CuCl2(001), top Cu atom (originally bonded to 4 Cl) carrying 1 Me2amd (the surface has 1 Cl fewer; Me2amd = N,N'-dimethylacetamidinate), 1.67 nm² cell / r2SCAN+rVV10 (remark: a ligand is more a radical than an anion; a lower magnetic state may exist) / Bader atomic charge of Cu 1.01 e / total ligand charge from Bader analysis -0.17 e / displacement of the Cu atom toward the vacuum 1.63 Å / minimum bond length of the Cu atom to the surface 2.34 Å / number of remaining Cu–surface bonds 3